r2SCAN meta-GGA run on Cs2RbIn9 (I-4m2) finished: mixing enthalpy with respect to I-4m2 CsIn3 and I-4m2 RbIn3 = -2.317 meV atom⁻¹